First-principles data

According to LDA on r2SCAN+rVV10 geometries, a free-standing (101) film of 6 cation layers cut from tetragonal (P42/nmc) HfO2 (indexed on a 3.6 × 3.6 × 5.2 Å cell, bare, doped with 1 Ce for Hf per 45 Å² cell, dopants in the middle layers) (remark: not checked against measurements) has a solution energy (taking up fluorite CeO2 and giving off monoclinic HfO2) of 0.319 eV per Ce and a vacuum-level step change abs(ΔE_vac(doped) − ΔE_vac(undoped)) of 0.01 eV.